Crystal; Space group; System; Method; E_f [eV per atom]
lanthanum palladium telluride LaPd₃Te₄; No. 223; -; DFT-r2SCAN; -0.76
potassium zinc arsenide K₂Zn₅As₄; No. 63; -; r2SCAN+rVV10; -0.44
HgZn3S4; P-43m; -; r2SCAN+rVV10; -0.77
lanthanum rhodium germanide LaRhGe; No. 14; -; DFT-r2SCAN; -0.99
PbLu2O2; I4/mmm; -; DFT-r2SCAN; -2.74
niobium fluoride NbF₄; No. 139; -; r2SCAN+rVV10; -3.25
Mg₃SeS₂; No. 164; -; DFT-r2SCAN; -1.59
cesium copper tin telluride Cs₂Cu₂SnTe₄; No. 72; spin-unpolarized; r2SCAN+rVV10; -0.59
PrGeBi; Cmcm; -; r2SCAN+rVV10; -0.79
indium vanadium telluride In₂VTe₄; No. 164; -; r2SCAN+rVV10; -0.49
yttrium nickel germanide Y₄Ni₃Ge; No. 25; -; DFT-r2SCAN; -0.53
AgZnB4C16N16; C2/m; -; r2SCAN+rVV10; 0.31
cadmium beryllium gold oxide Cd₁₅Be₈AuO₂₄; No. 1; -; DFT-r2SCAN; -1.67
InCrTeO₆; No. 163; -; r2SCAN+U+rVV10; -1.79
calcium copper arsenide CaCuAs; No. 194; -; DFT-r2SCAN; -0.95
yttrium selenide Y₃Se₄; No. 139; -; DFT-r2SCAN; -2.14